Calculated properties

Within r2SCAN, Sr5Zn6 [Cmmm] is found to have a ρ_calc of 4.22 g/cm3, an energy above the convex hull of competing phases of 6 meV/atom, an atomization energy per atom of 1.83 eV/atom and a N(E_F) of 0.84 per eV per atom.
rutile GeO2 [P42/mnm] was studied in r2SCAN, where its ρ_calc equals 6.19 g/cm3, its energy above the convex hull of competing phases equals -471 meV/atom and its atomization energy per atom equals 4.97 eV/atom. In experiments on GeO2 (P42/mnm), the density is 6.3 g/cm³ (tetragonal) and the cohesive energy is 340.9 kcal/mol (rutile).
Within r2SCAN, Sr₅Si₂P [I4/mcm, #140] is found to have a ρ_calc of 3.53 g/cm3, an energy above the convex hull of competing phases of 31 meV/atom, an atomization energy per atom of 3.40 eV/atom and a N(E_F) of 0.03 per eV per atom.
Within r2SCAN, HfZr₂N₄ [Pnma, #62] is found to have a ρ_calc of 8.05 g/cm3 and an atomization energy per atom of 7.11 eV/atom.
Within r2SCAN, La2ZnO4 [Pnma] is found to have a ρ_calc of 5.61 g/cm3, an energy above the convex hull of competing phases of 37 meV/atom and an atomization energy per atom of 6.01 eV/atom.
As₈Te₃ [R3̄m, #166] was studied in r2SCAN+D4, where its ρ_calc equals 6.03 g/cm3, its energy above the convex hull of competing phases equals 48 meV/atom and its N(E_F) equals 0.08 per eV per atom.
BaCaGe [Pnma, #62] was studied in r2SCAN, where its ρ_calc equals 4.15 g/cm3, its energy above the convex hull of competing phases equals -37 meV/atom and its atomization energy per atom equals 3.38 eV/atom.
BaSb2O(BO3)2 [P63/m] was studied in r2SCAN+rVV10, where its ρ_calc equals 5.25 g/cm3, its energy above the convex hull of competing phases equals 115 meV/atom and its atomization energy per atom equals 5.58 eV/atom.
ordered Mg₀.₄Cd₀.₂Zn₀.₄Se [Imm2, #44] was studied in r2SCAN+rVV10, where its ρ_calc equals 4.57 g/cm3, its energy above the convex hull of competing phases equals 21 meV/atom and its atomization energy per atom equals 3.23 eV/atom.
Cd₃Te₂Se [Cc, #9] was studied in r2SCAN+rVV10, where its ρ_calc equals 5.74 g/cm3, its energy above the convex hull of competing phases equals 7 meV/atom and its atomization energy per atom equals 2.53 eV/atom.
Within revTPSS, C15b Laves phase CaMgNi₄ is found to have a ρ_calc of 6.03 g/cm3 and a N(E_F) of 1.29 per eV per atom.
Within r2SCAN, MgCd4O5 [P-6m2] is found to have a ρ_calc of 6.29 g/cm3, an energy above the convex hull of competing phases of 111 meV/atom, an atomization energy per atom of 3.50 eV/atom and a N(E_F) of 0.04 per eV per atom.
Ca3TaN3 [Cmcm] was studied in r2SCAN, where its ρ_calc equals 4.77 g/cm3, its energy above the convex hull of competing phases equals 17 meV/atom and its atomization energy per atom equals 5.33 eV/atom.
Within r2SCAN+rVV10, B2 YAu [Pm3̄m, #221] is found to have a ρ_calc of 10.45 g/cm3, an energy above the convex hull of competing phases of 36 meV/atom, an atomization energy per atom of 4.98 eV/atom and a N(E_F) of 0.50 per eV per atom.
TlLaTiO4 [P4/nmm] was studied in r2SCAN+rVV10, where its ρ_calc equals 7.27 g/cm3, its energy above the convex hull of competing phases equals 28 meV/atom and its atomization energy per atom equals 6.30 eV/atom.
Within r2SCAN, PrPdSn [P-62m] is found to have a ρ_calc of 8.64 g/cm3, an energy above the convex hull of competing phases of -39 meV/atom and a N(E_F) of 0.31 per eV per atom.